Computed values

transition-state theory on rev-vdW-DF2//r2SCAN+rVV10 run on amorphous InGaZnO4 with 6.9 OH per nm², reaction C3H9OSi* + H* → C3H10OSi at a full inhibitor layer of (dimethylamino)trimethylsilane (bound by SiMe3(NMe2) + H* → SiC3H9* + C2H7N; 3.4 per nm²), 1.16 nm² cell (remark: r2SCAN+rVV10 missed its lab check on layers' densities and losses; one patch of a glass that a learned potential made; the loss may only thin the layer; the saddle may be that of another motion; the slab has a lower form) finished: log₁₀ of the net reaction rate per surface site (s⁻¹) at 150 °C, side reactions ignored = -8.9, log₁₀ of the net reaction rate per surface site (s⁻¹) at 250 °C, side reactions ignored = -3.6, log₁₀ of the net reaction rate per surface site (s⁻¹) at 350 °C, side reactions ignored = -0.1, log₁₀ of the net reaction rate per surface site (s⁻¹) at 450 °C, side reactions ignored = 2.4
r2SCAN run on rutile SnO2 (P42/mnm), H migration by the interstitial mechanism, path: the lowest for long-range travel along one line, charge +1 (remark: not checked against measurements) finished: migration barrier at a hydrostatic volumetric strain of -1.5% = 0.743 eV, migration barrier at a hydrostatic volumetric strain of +1.5% = 0.768 eV, activation energy for migration under -2% biaxial strain in the (001) plane = 0.746 eV, activation energy for migration under +2% biaxial strain in the (001) plane = 0.765 eV, lowest migration barrier over all orientations with uniaxial stress along [100] giving -1% strain = 0.766 eV, lowest migration barrier over all orientations with uniaxial stress along [100] giving +1% strain = 0.766 eV
r2SCAN run on an O vacancy with added 2 H near the interface of amorphous HfO2 on amorphous SiO2, 0.3 Å into the amorphous HfO2 from interface 1 (remark: one site in one model; a metastable level in HSE06; the glass itself may hold the carrier; the same calculation in HSE06 missed its lab check) finished: (+2/+1) charge transition level above the VBM of amorphous HfO₂ = 3.59 eV, (+1/0) charge transition level above the VBM of amorphous HfO₂ = 0.53 eV, (0/-1) charge transition level above the VBM of amorphous HfO₂ = 4.07 eV
r2SCAN run on Pca2_1 HfO₂:(La,Al) with 6.25% La and 6.25% Al on the cation sublattice and 3.12% charge-compensating V_O on the O sublattice, zero pressure, one Hf₂₈La₂Al₂O₆₂ SQS (remark: the polar phase is strongly distorted) finished: ⟨ε^S⟩, static relative permittivity = 25.3, ε_11^S (static, a = long axis) = 19.6, static relative permittivity ε_r along the b axis at constant strain = 25.5, ε_33^S (static, polar axis c) = 30.7
LAK on r2SCAN geometries run on amorphous In2O3, O atom (neighbours In at 2.21 Å (which has 6 O), In at 2.28 Å (6 O), In at 2.30 Å (5 O), In at 2.32 Å (4 O); 2.46 Å from the defect) at an O vacancy holding one H (charge 0; as H on metal; the missing O was bonded to 3 In; nearest metals In at 1.6 Å, In at 2.1 Å, In at 2.4 Å, In at 3.1 Å and In at 3.8 Å) (remark: not checked against measurements; a learned potential made the glass; this form is never the stable one in HSE06) finished: ¹⁷O a_iso = -43.5 MHz, ¹⁷O HFC tensor principal value of least magnitude = -33.4 MHz, intermediate-magnitude principal component of the oxygen-17 hyperfine interaction = -33.6 MHz, ¹⁷O HFC tensor principal value of greatest magnitude = -63.5 MHz
PBEsol run on Ti substituting for Cu at the (101)[010] symmetric tilt grain boundary in θ-CuAl₂, boundary loaded with 1.08 solute atoms per nm² (remark: not checked against measurements; a lower structure of the clean boundary exists) finished: most-stable-site segregation energy, bulk CuAl₂ same-site reference, negative when bound = -0.06 eV
HSE06-D3(BJ)//r2SCAN+rVV10 run on amorphous SiO₂ with 4.1 OH/nm², reaction O-H* + TiCl4 → O-TiCl3* + HCl at a full inhibitor layer of acetic acid (bound by AcOH + OH* → C2H3O2* + H2O; 3.4 per nm²), 1.45 nm² periodic slab model (remark: not checked against measurements; one patch of a glass that a learned potential made; the slab has a lower form) finished: transition-state level, with the zero of energy at the separated reactants = 0.65 eV, activation barrier relative to the adsorbed state = 1.52 eV, energy change of reaction from isolated reactants to adsorbed products = -0.05 eV, ΔE, separated reactants → separated products = 0.11 eV
r2SCAN run on a-In–Ga–Zn–O with cation ratio In:Ga:Zn = 5:1:6, O atom (bonded to 3 In and 1 Zn at 2.00 to 2.27 Å), pristine structure from quench run 1 (remark: such values missed their lab check; a learned potential made the glass) finished: ¹⁷O quadrupolar coupling constant C_Q = 1.75 MHz, quadrupole asymmetry parameter η = 0.54
r2SCAN+rVV10 run on amorphous Si₃N₄, surface groups: 4.3 NH₂/nm² + 4.3 NH/nm², reaction [C2H3O2]* + Ti(NMe2)4 → NMe2* + [C2H3O2]Ti(NMe2)3 (Ti(NMe2)4 = tetrakis(dimethylamido)titanium) at a full inhibitor layer of acetic acid (bound by AcOH + NH2* → C2H3O2* + NH3; 4.3 per nm²), 1.16 nm² periodic slab model (remark: not checked against measurements; its edge-sharing tetrahedra may be unusually reactive; one patch of a glass that a learned potential made; the slab has a lower form) finished: transition-state level, with the zero of energy at the separated reactants = 2.02 eV, activation barrier relative to the adsorbed state = 2.89 eV, energy change of reaction from isolated reactants to adsorbed products = 0.54 eV, ΔE, separated reactants → separated products = -0.42 eV
ωB97X-D3(BJ) run on gaseous HfF3Cl⁻, doublet, anion of: chlorotrifluorohafnium finished: Hirshfeld charge of the hafnium atom = 0.44 e, charge on each fluorine atom by Hirshfeld partitioning = -0.35 e, Hirshfeld charge of the chlorine atom = -0.39 e, unpaired spin population on hafnium from Hirshfeld analysis = 0.90, per-atom F Hirshfeld spin population = 0.02, unpaired spin population on chlorine from Hirshfeld analysis = 0.04
r2SCAN-D4/SMD//B3LYP-D4 run on the aqueous cleavage of the Si-F bond of Si(SiH3)3-F (a cluster model of silicon after a halogen's etch) by water (helped by F⁻), 3 further explicit waters, etchant at 1 mol/L, associative path (remark: this method missed its lab check) finished: Gibbs free energy barrier at 25 °C (largest rise from the reactants or any preceding minimum, including off-path minima) = 50.8 kJ/mol, lg(k/s⁻¹) per bond from Eyring theory at 25 °C and c(etchant) = 1 mol/L = 3.9
r2SCAN run on interstitial O in amorphous Ga-Zn oxide (Ga:Zn = 5:1), at a site where it rests at charge 0 as a peroxide ion, with O bonded to Ga at 1.89 Å, and O bonded to Ga at 1.93 Å, Ga at 1.96 Å (remark: a learned potential made the glass; not checked against measurements, and a related check on crystals missed; a single hole may be bound too weakly; one site in one model) finished: U_eff = -0.74 eV
LAK on r2SCAN geometries run on a-In–Ga–Zn–O with cation ratio In:Ga:Zn = 1:1:4, In atom (bonded to 6 O; 3.33 Å from the defect) at an O vacancy holding one H (charge -1; as H on metal; the missing O was bonded to 1 In, 1 Ga and 1 Zn; nearest metals Ga at 2.0 Å, In at 2.1 Å, Zn at 2.4 Å, In at 3.2 Å and Zn at 3.5 Å) (remark: such values missed their lab check, which had only other elements; a learned potential made the glass; it may ionize in a larger cell; metals trap two of the electrons, and in HSE06 such forms are almost never as stable as charge +1) finished: QCC C_Q for In-115 = -237 MHz
r2SCAN run on bcc molybdenum, Si-vacancy complex (Si_{Mo}–V_{Mo}), lowest-energy structure on the migration pathway (remark: a rival form or path lies close; the same calculation in PBEsol missed its lab check) finished: defect relaxation volume = -8.9 Å^3
CCSD(T)//PBE0-D3(BJ) run on gas-phase reaction PH2(OSiMe3) → PH + SiMe3(OH) (remark: not checked against measurements; the products need a change of spin) finished: ΔH‡_298K for a single step = 271.2 kJ/mol
scalar-relativistic MP2 run on an isolated pair of neutral C and Ti atoms, lowest electronic state found, spin-unrestricted (remark: unlike r2SCAN's) finished: 2M_S at R = 0.125 Å = 2, 2M_S at R = 0.15 Å = 2, 2M_S at R = 0.2 Å = 2, 2M_S at R = 0.25 Å = 2, 2M_S at R = 0.3 Å = 2, 2M_S at R = 0.35 Å = 2
LAK on r2SCAN geometries run on a-In–Ga–Zn–O with cation ratio In:Ga:Zn = 1:1:2, Zn atom (bonded to 4 O at 1.85 to 2.06 Å), pristine structure from quench run 2 (remark: such values missed their lab check; a learned potential made the glass; the sign means little, as η is near 1) finished: ⁶⁷Zn quadrupolar coupling constant C_Q = -23.9 MHz
transition-state theory on HSE06-D3(BJ)//r2SCAN+rVV10 run on clean Si₀.₅Ge₀.₅(001)-(2×1) strained to Si (−2.0%), reaction Si2H6(g) → Si2H5* + H* (dissociative adsorption) at the two atoms of one dimer (bare Si and bare Si), 2.36 nm² simulation cell (remark: r2SCAN+rVV10 missed its lab check on barriers; one random arrangement of the alloy) finished: base-10 logarithm of the rate constant (s⁻¹) at 1000 °C, with the adsorbed state as the initial state = 11.0
rev-vdW-DF2 run on atomic F coadsorbed with 3.9 preadsorbed CO per nm² on Ru(0001), periodic surface cell of 1.02 square nanometres (remark: this method missed its lab check on clean surfaces) finished: E_ad (negative = bound) = -4.32 eV, adsorption energy penalty vs. the clean surface (positive = weaker binding) = -0.04 eV
r2SCAN+rVV10 run on Sc-for-Al and O-for-N co-substitution pair at the (213̄0) 180° domain wall of wurtzite-structure AlN, IDB* domain wall, kink-to-kink distance 2½ cells, step carried by the kinks already present, charge +1, two-site defect at (0.333, 0.667, 0) and (-0.333, 0.333, 0) of the nonpolar parent unit cell, planar defect density of 1 per 123 Å² of wall finished: shortest bond length of O in the energetically favored domain = 1.90 Å, net Bader charge of O in the lower-energy domain = -1.72 e
transition-state theory on optB88-vdW//r2SCAN+rVV10 run on clean W(110), reaction Mo(cht)(CO)3 → C10H7MoO3* + H* (by C-H scission; Mo(cht)(CO)3 = tricarbonyl(cycloheptatriene)molybdenum) at a full inhibitor layer of bis(dimethylamino)dimethylsilane (bound by SiMe2(NMe2)2 → SiC4H12N* + C2H6N*; 1.3 per nm²), less one molecule per cell,, supercell area 1.48 nm², p_gas = 10 Pa (remark: not checked against measurements; assumes that the H is carried off; with estimated vibrations) finished: log₁₀ of the net reaction rate per surface site (s⁻¹) at 150 °C, side reactions ignored = 4.1, log₁₀ of the net reaction rate per surface site (s⁻¹) at 250 °C, side reactions ignored = 4.1, log₁₀ of the net reaction rate per surface site (s⁻¹) at 350 °C, side reactions ignored = 4.1
r2SCAN run on indium phosphide (F4̄3m, No. 216), ordered alloy with S substituting for 1 of 8 P atoms, neutral In₈P₇S supercell, space group F4̄3m, (111)[112̄] shear, all other stress components relaxed finished: d(In–P) of the most stretched bond at shear strain γ = 0% = 2.559 Å, d(In–P) of the most stretched bond at shear strain γ = 1.4% = 2.560 Å, d(In–P) of the most stretched bond at shear strain γ = 3.5% = 2.562 Å, d(In–P) of the most stretched bond at shear strain γ = 7% = 2.565 Å, d(In–P) of the most stretched bond at shear strain γ = 10.5% = 2.568 Å, d(In–P) of the most stretched bond at shear strain γ = 14% = 2.571 Å
optB86b-vdW on r2SCAN geometries run on cubic tantalum carbide (Fm3̄m, No. 225), Li diffusing by the vacancy mechanism, substituting for Ta, as a complex with a vacant Ta site (remark: the same calculation in r2SCAN missed its lab check; the lowest pair isn't fully relaxed; may not be converged with the cell's size) finished: E_a for diffusion at constant c_v = 4.94 eV
HSE06 on r2SCAN+rVV10 geometries run on P42/nmc HfO₂ in which cerium atoms grouped on neighbouring sites replace 12.5% of the host cations, no external stress, supercell composition Hf₂₈Ce₄O₆₄ (remark: the same calculation in r2SCAN+rVV10 missed its lab check; the tetragonal cell is distorted, and is tetragonal only on average) finished: total energy difference with respect to the polar Pca2_1 polymorph = 48.7 meV per formula unit